Simulation summary

formula  symmetry  system  method  remark  result
alpha-Al₂O₃  R3̄c, #167  Ge_Al-V_Al complex, charge -1, spin 1/2, about C1 symmetry, nucleus: Ge with 6 O at 1.84 to 1.95 Å, part of the defect, 5.46 Å from the atom with the most spin  r2SCAN on HSE06 geometries  -  quadrupole coupling eQVzz/h of ⁷³Ge -7.46 MHz; net spin on the atom (in its Voronoi cell) 0.000 electrons
quartz-type GeO₂  -  B_Ge, charge +1, spin 1, about C1 symmetry, nucleus: Ge with 4 O at 1.72 to 1.83 Å, 4.13 Å from the atom with the most spin  PBEsol on HSE06 geometries  a lower, rearranged state exists  quadrupole coupling eQVzz/h of ⁷³Ge -30.7 MHz; net spin on the atom (in its Voronoi cell) -0.005 electrons
anatase TiO₂  -  Ge_Ti, charge +1, spin 1/2, about Cs symmetry, nucleus: Ge with 6 O at 1.83 to 1.97 Å, part of the defect, 1.97 Å from the atom with the most spin  DD-PBE0 on HSE06 geometries  -  quadrupole coupling eQVzz/h of ⁷³Ge 13.8 MHz; net spin on the atom (in its Voronoi cell) -0.008 electrons
monoclinic ZrO₂  -  Ge_Zr, charge +1, spin 1/2, about C1 symmetry, nucleus: Ge with 6 O at 1.85 to 2.18 Å, part of the defect, 2.88 Å from the atom with the most spin  DD-PBE0 on HSE06 geometries  -  quadrupole coupling eQVzz/h of ⁷³Ge -22.6 MHz; net spin on the atom (in its Voronoi cell) -0.003 electrons
4H-SiC  P6₃mc, #186  Ge_Si-V_C complex, 4H polytype, charge -1, spin 1/2, on the hexagonal site of C and the hexagonal site of Si, about C1 symmetry, nucleus: Ge with 3 C at 1.99 to 2.02 Å, part of the defect, 2.97 Å from the atom with the most spin  PBEsol on HSE06 geometries  -  quadrupole coupling eQVzz/h of ⁷³Ge 36.5 MHz; net spin on the atom (in its Voronoi cell) 0.075 electrons
α-quartz SiO2  P3221  Al on Si's site next to Ge on Si's site, charge 0, spin 1/2, about C1 symmetry, nucleus: Ge with 4 O at 1.71 to 1.80 Å, part of the defect, 1.8 Å from the atom with the most spin  r2SCAN on HSE06 geometries  HSE06, which gave the structure, may spread the hole too far  quadrupole coupling eQVzz/h of ⁷³Ge -24.4 MHz; net spin on the atom (in its Voronoi cell) -0.009 electrons
wurtzite AlN  P63mc  Ge on N's site, charge 0, spin 1/2, about C1 symmetry, nucleus: Ge with 4 Al at 2.24 to 2.28 Å, part of the defect and with the most spin  r2SCAN on HSE06 geometries  -  quadrupole coupling eQVzz/h of ⁷³Ge -133 MHz; net spin on the atom (in its Voronoi cell) 0.449 electrons
β-Si3N4  P63/m  Ge on N's site, charge +2, spin 1/2, on the N site with 3 Si at a mean 1.73 Å, about C1 symmetry, nucleus: Ge with 1 N at 2.07 Å and 3 Si at 2.23 to 2.35 Å, part of the defect and with the most spin  hybrid DFT (HSE06)  this charge is never the stable one  quadrupole coupling eQVzz/h of ⁷³Ge 169 MHz; field-gradient asymmetry η 0.63; net spin on the atom (in its Voronoi cell) 0.334 electrons; net p spin on the atom (in its PAW sphere) 0.253 electrons; net d spin on the atom (in its PAW sphere) 0.007 electrons
monoclinic HfZrO₄ (hafnium zirconium oxide)  Pc, #7  Ge_Hf, polar orthorhombic phase, Hf and Zr in alternate (001) planes, charge +1, spin 1/2, about C1 symmetry, nucleus: Ge with 6 O at 1.89 to 1.98 Å, part of the defect, 1.89 Å from the atom with the most spin  r2SCAN on HSE06 geometries  -  quadrupole coupling eQVzz/h of ⁷³Ge -14.6 MHz; net spin on the atom (in its Voronoi cell) -0.012 electrons
beta-Ga2O3  C2/m  Ge on Ga's site next to a vacancy of Ga, charge 0, spin 1, on the Ga site with 4 O at a mean 1.84 Å and the Ga site with 4 O at a mean 1.84 Å, about C2h symmetry, nucleus: Ge with 6 O at 1.90 to 1.93 Å, part of the defect, 3.72 Å from the atom with the most spin  hybrid DFT (HSE06)  -  quadrupole coupling eQVzz/h of ⁷³Ge -14.0 MHz; field-gradient asymmetry η 0.73; net spin on the atom (in its Voronoi cell) 0.000 electrons
bixbyite In₂O₃  -  Ge_In-Fᵢ complex, charge +1, spin 1/2, on the In site with 6 O at a mean 2.18 Å, about C1 symmetry, nucleus: Ge with 6 O at 1.86 to 2.00 Å, part of the defect, 1.89 Å from the atom with the most spin  r2SCAN on HSE06 geometries  a lower, rearranged state exists  quadrupole coupling eQVzz/h of ⁷³Ge 18.4 MHz; net spin on the atom (in its Voronoi cell) -0.011 electrons